With r²SCAN, we obtain for Ti3NbN4 (space group P3m1) a formation enthalpy of -1.78 eV per atom.
With PBEsol+DMFT at 600 K, we obtain for Ti3MnMg2O8 (space group R-3m) (double counting: following, bands: pbesol, kelvin: 600) a relative resistivity variation (assumed scattering rate 1/τ → 0.1/τ) of 46 %.
With r²SCAN, we obtain for AlCo3O6 (space group R-3) an optical dielectric constant calculated with r2SCAN of 8.28.
Calculations on Mn2SmO5 (space group Pbam) with r2SCAN+U yield a B_0 of 174 GPa.
Calculations on Ga2Mg3SiO8 (space group P4332) with HSE06 yield a computed minimum direct energy gap of 5.36 eV and a computed E_g (with SOC) of 5.36 eV.
Calculations on La2CaSe4 (space group I-42d) with HSEsol yield an ion-clamped dielectric constant of 7.61, a frequency of the lowest Γ-point optical mode of 83 cm^-1 and a highest Γ-point phonon frequency including LO–TO splitting of 231 cm^-1.
With r2SCAN+rVV10, we obtain for pyrite-type iridium ditelluride(201) surface a surface energy per unit area of 0.74 J m⁻².
With r²SCAN, we obtain for TaHfCN (space group P4/mmm) a computed E_g of 0.00 eV.
With r²SCAN, we obtain for the (210) surface of SrCl2F4 (space group Fddd) a surface energy per unit area of 0.24 J m⁻².
With r²SCAN, we obtain for Hf2GaSbO8 (space group Immm) an average volume per atom of 11.7 Å³ per atom.
With r²SCAN, we obtain for La3Mg2N4 (space group R-3m) a calculated density of 5.93 g/cm3, a signed distance to the hull of all other phases (positive above) of 39 meV per atom, an energy of cohesion of 5.06 eV per atom and an electronic density of states at the Fermi level N(E_F) of 0.12 per eV per atom.
With r²SCAN, we obtain for Sc6O5N (space group Pmmm) a r2SCAN superconducting gap anisotropy on the Fermi surface of 76 %, an intrinsic coherence length ξ_0 from r²SCAN of 40 nm, a clean-limit London penetration depth (r2SCAN) of 43 nm, a twice the first moment of the Eliashberg function α²F(ω) in r2SCAN of 863 meV², an α²F-weighted log-average phonon energy from r2SCAN of 23.7 meV and a clean-limit depairing current density of 135 MA/cm².
Calculations on Hf5Ge3N(0001) surface (space group P63/mcm) with r²SCAN yield a surface energy per unit area of 2.06 J m⁻².
With r2SCAN+rVV10, we obtain for Sb3AsS6 (space group Pmc21) a magnetization M of 0.00 μB/atom.
Calculations on Mg4NiO5 (space group I4/m) (temperature: 300) with Boltzmann equation in PET-OMat, on a structure that the potential relaxed and DFT didn't yield an average κ_L at 300 K (MLIP, BTE) of 21.00 W/m·K, a BTE-calculated κ_latt in the direction of easiest heat flow at 300 K (ML interatomic potential) of 23.08 W/m·K, a smallest eigenvalue of κ_lat (ML potential, phonon BTE, T = 300 K) of 19.95 W/m·K, a lattice thermal conductivity anisotropy ratio κ_max/κ_min at 300 K (BTE, machine-learned potential) of 1.16, an average isotopically pure lattice thermal conductivity at 300 K (BTE, machine-learning potential) of 21.87 W/m·K and a mean relative phonon linewidth at 300 K (BTE, machine-learning potential) of 1.11 %.
With r²SCAN, we obtain for Ga6Zn3La2 (space group P-62m) a magnetization M of 0.00 μB/atom.
With r²SCAN, we obtain for Li6TaTe3SeI3 (space group R3) a B_0 of 19 GPa.
With Boltzmann equation in r2SCAN, we obtain for delafossite CuLaO2 (space group R-3m) (temperature: 300) a mean κ_lat at T = 300 K obtained by solving the phonon Boltzmann equation with r2SCAN force constants of 15.10 W/m·K, a lattice thermal conductivity along the least conductive direction at 300 K (BTE, r2SCAN) of 12.51 W/m·K, an anisotropy factor κ_lat(max)/κ_lat(min) at T = 300 K from the BTE with the r2SCAN meta-GGA of 1.62, an average phonon linewidth-to-frequency ratio at 300 K from the Boltzmann transport equation with r2SCAN of 2.58 % and a relative coherence contribution to the lattice thermal conductivity at 300 K (BTE, r2SCAN) of 0.98 %.
Calculations on the (210) surface of HgIn2Se4 (space group Fd-3m) with r2SCAN+rVV10 yield a surface energy per unit area of 0.50 J m⁻².
With HSE06, we obtain for HgCd3In2As2S4 (space group P1) a computed minimum direct energy gap of 1.26 eV and a calculated density of 5.43 g/cm3.
With perturbation theory (r2SCAN), we obtain for Sn2ZrSe4 (space group Pbam) (temperature: 900, bands: hse06, carriers: electrons, doping: 19) an ε_∞ used in AMSET of 9.9.
Calculations on PbSbSeSF (space group C2/m) with HSE06+D3 (remark: without LO-TO splitting) yield a highest-frequency Γ mode without LO–TO splitting of 334 cm^-1.
With r²SCAN, we obtain for Al2ZnCu12GeS16(110) surface (space group I-42m) a surface energy per unit area of 0.58 J m⁻².
With r2SCAN+rVV10, we obtain for ordered W0.5Mo0.5Se2 (space group P-6m2) a calculated density of 7.98 g/cm3, a signed distance to the hull of all other phases (positive above) of 1 meV per atom and an energy of cohesion of 4.89 eV per atom.